Simulation summary

| Crystal | Case | Functional | ⁶⁹Ga quadrupolar coupling constant C_Q [MHz] | net unpaired spin inside the atomic Voronoi polyhedron [electrons] |
|---|---|---|---|---|
| GaN | Be at the Ga position next to P at the N position, charge 0, spin 1/2, about Cs symmetry, nucleus: Ga with 3 N at 1.92 to 1.93 Å and 1 P at 2.25 Å, 2.25 Å from the atom with the most spin | DD-PBE0 on HSE06 geometries | 10.2 | 0.011 |